Task: estimate the the study of adsorption in BEEF-vdW (on RPBE's structures) result for the (100) surface of Ni5RhIn3Ge3 [Pmm2].
Answer: σ_BEEF-vdW(ΔE_ads(H)) 0.09 eV, σ_BEEF-vdW(ΔE_ads(S)) 0.27 eV and BEEF-vdW ensemble standard deviation of E_ads(H) − E_ads(S) 0.22 eV

Q: What does the study of adsorption in BEEF-vdW (on RPBE's structures) give for the (31-1) surface of Hf2Ti2N3 [C2/m]?
A: The σ_BEEF-vdW(ΔE_ads(H)) is 0.13 eV.

Q: What does the study of adsorption in BEEF-vdW (on RPBE's structures) give for the (001) surface of Zr2N [I41/amd] (slab: large)?
A: The σ_BEEF-vdW(ΔE_ads(H)) is 0.08 eV.

Q: What does the study of adsorption in BEEF-vdW (on RPBE's structures) give for the (101) surface plane of CaMgPb [Pnma]?
A: The σ_BEEF-vdW(ΔE_ads(H)) is 0.19 eV, the BEEF-vdW ensemble standard deviation of the CO adsorption energy is 0.27 eV and the BEEF-vdW error estimate for the adsorption energy of H relative to that of CO is 0.13 eV.

Q: What does the study of adsorption in BEEF-vdW (on RPBE's structures) give for the (100) surface plane of Fe₄Pt [I4/m]?
A: The σ_BEEF-vdW(ΔE_ads(H)) is 0.07 eV, the σ_BEEF-vdW(ΔE_ads(N)) is 0.28 eV and the BEEF-vdW ensemble standard deviation of E_ads(H) − E_ads(N) is 0.22 eV.

Task: estimate the the study of adsorption in BEEF-vdW (on RPBE's structures) result for the (211) surface plane of Ti₃Si₂ [P4/mbm].
Answer: σ_BEEF-vdW(ΔE_ads(H)) 0.07 eV, σ_BEEF-vdW(ΔE_ads(S)) 0.13 eV and BEEF-vdW ensemble standard deviation of E_ads(H) − E_ads(S) 0.12 eV

Task: estimate the the study of adsorption in BEEF-vdW (on RPBE's structures) result for the (111) surface plane of TaNiB [Cmcm].
Answer: σ_BEEF-vdW(ΔE_ads(H)) 0.05 eV, BEEF-vdW ensemble standard deviation of the CO adsorption energy 0.17 eV and BEEF-vdW error estimate for the adsorption energy of H relative to that of CO 0.13 eV

Q: What does the study of adsorption in BEEF-vdW (on RPBE's structures) give for the (110) surface plane of Li₅Pd₃ [Cmmm]?
A: The σ_BEEF-vdW(ΔE_ads(H)) is 0.09 eV, the σ_BEEF-vdW(ΔE_ads(S)) is 0.16 eV and the BEEF-vdW ensemble standard deviation of E_ads(H) − E_ads(S) is 0.16 eV.

Task: estimate the the study of adsorption in BEEF-vdW (on RPBE's structures) result for the (111) surface of HfZnAl2 [P4/mmm] (slab: large).
Answer: σ_BEEF-vdW(ΔE_ads(H)) 0.06 eV

Task: estimate the the study of adsorption in BEEF-vdW (on RPBE's structures) result for the (110) surface plane of bcc chromium.
Answer: σ_BEEF-vdW(ΔE_ads(H)) 0.08 eV, σ_BEEF-vdW(ΔE_ads(N)) 0.34 eV and BEEF-vdW ensemble standard deviation of E_ads(H) − E_ads(N) 0.27 eV

Q: What does the study of adsorption in BEEF-vdW (on RPBE's structures) give for the (110) surface plane of Heusler Co₂FeSi?
A: The σ_BEEF-vdW(ΔE_ads(H)) is 0.07 eV, the σ_BEEF-vdW(ΔE_ads(S)) is 0.16 eV and the BEEF-vdW ensemble standard deviation of E_ads(H) − E_ads(S) is 0.14 eV.

Q: What does the study of adsorption in BEEF-vdW (on RPBE's structures) give for the (111) surface plane of Sc₃ZrO [P4/mmm] (slab: large)?
A: The σ_BEEF-vdW(ΔE_ads(H)) is 0.10 eV.

Task: estimate the the study of adsorption in BEEF-vdW (on RPBE's structures) result for the (001) surface plane of kingstonite (Rh₃S₄) [C2/m] (slab: large).
Answer: σ_BEEF-vdW(ΔE_ads(H)) 0.19 eV

Q: What does the study of adsorption in BEEF-vdW (on RPBE's structures) give for the (112̄0) surface plane of Hf₆NiGa₂ [P6̄2m]?
A: The σ_BEEF-vdW(ΔE_ads(H)) is 0.06 eV, the σ_BEEF-vdW(ΔE_ads(Cl)) is 0.18 eV and the BEEF-vdW ensemble standard deviation of E_ads(H) − E_ads(Cl) is 0.14 eV.

Task: estimate the the study of adsorption in BEEF-vdW (on RPBE's structures) result for the (100) surface plane of LiHfNi₄ [F4̄3m].
Answer: σ_BEEF-vdW(ΔE_ads(H)) 0.07 eV, σ_BEEF-vdW(ΔE_ads(Cl)) 0.14 eV and BEEF-vdW ensemble standard deviation of E_ads(H) − E_ads(Cl) 0.16 eV

Q: What does the study of adsorption in BEEF-vdW (on RPBE's structures) give for the (201) surface of Nb3B2 [P4/mbm]?
A: The σ_BEEF-vdW(ΔE_ads(H)) is 0.05 eV.